First-principles data

According to r²SCAN, Ag2ZnSiSSe3 (Cm) has a V/N of 23.3 Å³/atom.

According to HSE06, Fe6InGe (P4/mmm) (remark: doubtful: it relaxed to a cell whose proportions differ from the given one's by over 8%) has a N(E) within ~0.2 eV of E_F of 0.410 states/eV per atom, a spin polarisation of the electronic states near the Fermi level of -49.98 % and a largest local magnetic moment (spin contribution) of 3.178 Bohr magnetons.